Computed values

With ωB97M-V//ωB97X-D3(BJ), we obtain for gaseous TeCl2 (name: tellurium dichloride) an energy of the optimised cation relative to the vertically ionised molecule of -0.08 eV and an energy of the optimised anion relative to the vertically formed anion of -1.67 eV.
With CCSD(T)//ωB97X-D3(BJ), we obtain for the gas-phase ligand exchange B(CH3)3 + Si2H6 → BH(CH3)2 + CH3SiH2SiH3 (remark: not checked against measurements) a heat of reaction ΔH at 298 K of 13.0 kJ mol⁻¹.
Calculations on Ta6Ga5 (P6_3/mmc) (r2SCAN structure) with r2SCAN + SOC yield a ρ₀λ product along a (constant mean free path approximation) of 25.3 ×10⁻¹⁶ Ω m², a ρλ along the c axis at constant λ of 19.1 ×10⁻¹⁶ Ω m² and a ρλ product (constant mean free path, from the direction-averaged conductivity) of 22.8 ×10⁻¹⁶ Ω m².
With PBEsol on rescaled r2SCAN geometries (VASP), we obtain for Y substituting for Ga at the (110) antiphase boundary in gallium arsenide (F-43m) (after sliding sideways from the ideal structure, charge 0) (remark: not checked against measurements; the reference site may not be converged) a segregation energy at the site closest to the fault plane (negative = bound) of 0.407 eV and an E_seg at the most stable site near the fault, negative for binding of -0.174 eV.
With r2SCAN, we obtain for Ni substituting for Si at the metastable form of the coincidence interface of Si-terminated NiSi2(111) with N-terminated TiN(111) (one antisite atom per 0.88 nm², matched at 7:12 surface cells, rotated by 10.9°, TiN strained by -2.8% and -2.8%) (remark: not checked against measurements; an idealized interface, with no sites tried inside the TiN; the clean interface may be only metastable) an impurity segregation energy at the most favourable site with respect to a substitutional lattice site in bulk NiSi2 (negative = exothermic) of 0.61 eV.
Calculations on Co on the Ni site at the Σ3 (112)[1-10] symmetric tilt grain boundary of CsCl-type NiAl (2.49 solute atoms per nm²) with PBEsol + Landauer transport (remark: the same calculation in r2SCAN missed its lab check on pure metals' clean boundaries; the solute hardly binds there; the solute's site lies off the boundary plane; what a magnetic solute adds depends strongly on the functional; the functionals differ on the solute's moment; may not be converged; its magnetic state is unsure) yield an AR_↑ of 0.709 fΩ m² and a spin-down specific resistance of 0.709 fΩ m².
With HSE06+rVV10 on r2SCAN+rVV10 geometries, we obtain for isolated Ti atom on defective free-standing ML 1T-PtSe2 (one V_Se, upper Se sublayer) (remark: not checked against measurements) a permeation barrier through the sheet from the upper side, relative to the adsorption site where the atom lands of 3.00 eV and an out-of-plane diffusion barrier across the sheet from the bottom side, from the landing site of 0.41 eV.
With r2SCAN, we obtain for an O atom (bonded to 4 In; 2.83 Å from the defect) at interstitial H (charge -1; as H on metal; nearest metals In at 1.8 Å, In at 2.0 Å, In at 2.8 Å, In at 3.0 Å and In at 3.4 Å) in amorphous In-Ga-Zn-O (In:Ga:Zn = 3:1:2) (remark: not checked against measurements; a learned potential made the glass; usually not the lowest form at this charge; includes a lasting rearrangement of the glass; without the cell's charged background, about 0.2 eV higher per unit of positive charge; with the core hole its sign may differ) an initial-state O 1s core-level binding energy shift relative to the O average in the defect-free film of -0.25 eV and a defect-induced initial-state shift in the O 1s binding energy of the same atom of -0.13 eV.
With ωB97M-V//ωB97X-D3(BJ), we obtain for the gas-phase dissociative ionization e⁻ + CH2BrI → CHBrI⁺ + H + 2 e⁻ a thermochemical threshold at 0 K of 12.04 eV.
With rev-vdW-DF2, we obtain for Al(acac) adsorbed on Al-terminated θ-CuAl2(001) (acac: acetylacetonate) (remark: the surface itself rearranges) a shortest bond from adsorbate Al to surface Al of 2.65 Å, a shortest C-Al distance (adsorbate C, surface Al) of 2.11 Å, a shortest O-Al distance (adsorbate O, surface Al) of 1.86 Å, a maximum C-C bond length within the adsorbate of 1.52 Å, a longest Al–O bond in the adsorbed species of 1.90 Å and a longest C–O bond in the adsorbed species of 1.51 Å.
With scalar-relativistic Hartree-Fock, we obtain for a neutral Al atom interacting with a neutral Ga atom in vacuum (lowest electronic state found, relative to the separate atoms) (remark: not checked against measurements) an interaction energy at a separation of 1.1 Å of 43.23 eV, an interaction energy at a separation of 1.2 Å of 29.87 eV, an interaction energy at a separation of 1.3 Å of 20.95 eV, an interaction energy at a separation of 1.4 Å of 14.72 eV, an interaction energy at a separation of 1.5 Å of 10.22 eV and an interaction energy at a separation of 1.6 Å of 6.919 eV.
With LAK on r2SCAN geometries, we obtain for an In atom (bonded to 6 O; 3.11 Å from the defect) at interstitial H (charge +1; as a hydroxyl; nearest metals In at 2.5 Å, In at 2.6 Å, In at 2.7 Å, In at 2.9 Å and In at 3.1 Å) in amorphous In-Ga-Zn oxide (In:Ga:Zn = 10:1:1) (remark: such values missed their lab check, which had only other elements; a learned potential made the glass; includes a lasting rearrangement of the glass) a ¹¹⁵In NMR quadrupolar coupling parameter C_Q of -209 MHz.